Computed values

- Li2TaNbO6 (space group No. 146): HSE06 calculated VBM–CBM gap 5.65 eV